Calculated properties

Y5Pd2In4 (space group Pbam, no. 55), crystal structure from r2SCAN, cell edges c, a, b in order of increasing length | PBEsol | average Fermi velocity: 3.34 ×10⁵ m/s
WTe2 (space group Pmn21), r2SCAN structure, axes a < b < c | LAK (remark: without dispersion, so weakly bound layers or chains may lie too far apart; its Fermi surface is small, so slight doping could change this greatly) | average Fermi velocity: 3.31 ×10⁵ m/s
padmaite (BiPdSe), r2SCAN lattice parameters and atomic positions | r²SCAN | average Fermi velocity: 4.53 ×10⁵ m/s
Rh2MoO6 (space group P42/mnm), r2SCAN structure | LAK (remark: it has a gap, or nearly one, in some functional, so may be no metal) | average Fermi velocity: 1.61 ×10⁵ m/s
Mg3Ir (space group P63cm, no. 185), r2SCAN lattice parameters and atomic positions | HSE06 | average Fermi velocity: 8.11 ×10⁵ m/s
NaLi5Sn4 (space group R3m, no. 160), r2SCAN lattice parameters and atomic positions | r2SCAN with spin–orbit coupling | average Fermi velocity: 5.48 ×10⁵ m/s
Pt5TlAs (space group P4/mmm), r2SCAN structure | PBEsol | average Fermi velocity: 6.23 ×10⁵ m/s
Pd13Tl9 (space group P-3m1, no. 164), r2SCAN lattice parameters and atomic positions | LAK | average Fermi velocity: 5.53 ×10⁵ m/s
MgRh6P4 (space group P-6m2, no. 187), r2SCAN lattice parameters and atomic positions | r2SCAN with spin–orbit coupling | average Fermi velocity: 3.22 ×10⁵ m/s
LaPdCd (space group P-62m, no. 189), r2SCAN lattice parameters and atomic positions | r²SCAN | average Fermi velocity: 4.10 ×10⁵ m/s
Nb5Ge3 (space group I4/mcm), r2SCAN structure | HSE06 | average Fermi velocity: 3.97 ×10⁵ m/s
ZrBeSi (space group P63/mmc, no. 194), r2SCAN lattice parameters and atomic positions | r2SCAN with spin–orbit coupling | average Fermi velocity: 5.60 ×10⁵ m/s
LiMgPdSb (space group F-43m, no. 216), r2SCAN lattice parameters and atomic positions | HSE06 (remark: the lattice has imaginary phonons at 295 K in one or more functionals) | average Fermi velocity: 6.68 ×10⁵ m/s
Ta3Ge (space group I-4), r2SCAN structure | PBEsol | average Fermi velocity: 1.78 ×10⁵ m/s
Pt13In9 (space group C2/m), r2SCAN structure, axes b < c < a | HSE06 | average Fermi velocity: 6.17 ×10⁵ m/s
Rh3Se8 (space group R-3, no. 148), r2SCAN lattice parameters and atomic positions | r2SCAN with spin–orbit coupling | average Fermi velocity: 4.11 ×10⁵ m/s
Ta3Al2C (space group P4132), r2SCAN structure | LAK | average Fermi velocity: 3.45 ×10⁵ m/s
Ba2PdP3 (space group P21/c, no. 14), structure optimized with r2SCAN, axes chosen so that c > b > a | LAK (remark: without dispersion, so weakly bound layers or chains may lie too far apart) | average Fermi velocity: 3.13 ×10⁵ m/s
ZrTiTe4 (space group P2/m, no. 10), r2SCAN-relaxed structure, b < c < a | HSE06 (remark: without dispersion, so weakly bound layers or chains may lie too far apart) | average Fermi velocity: 5.00 ×10⁵ m/s
Hf2CoP (space group P21/m, no. 11), r²SCAN geometry, b < a < c setting | PBEsol | average Fermi velocity: 3.48 ×10⁵ m/s
Y2ReC2 (space group Pnma, no. 62), r²SCAN geometry, b < a < c setting | r2SCAN with spin–orbit coupling | average Fermi velocity: 3.23 ×10⁵ m/s
Li2AuSn (space group F-43m), r2SCAN structure | LAK | average Fermi velocity: 11.7 ×10⁵ m/s
Mo2SbS2 (space group P21/m, no. 11), r²SCAN geometry, b < a < c setting | LAK | average Fermi velocity: 4.13 ×10⁵ m/s
MoRhP (space group Pnma), r2SCAN structure, axes b < a < c | PBEsol | average Fermi velocity: 3.00 ×10⁵ m/s